First-principles data

When high tridymite (silicon(IV) oxide) (sheared by +0.75% between the [0001] and [11̄00] axes) is calculated with DFT-PBE (remark: doubtful), the mh* (harmonic average over directions) is 1.502 m₀. We ran revPBE on BaAl₂HfO₆ [Imm2] and found that its mh* (harmonic average over directions) is 1.191 m₀.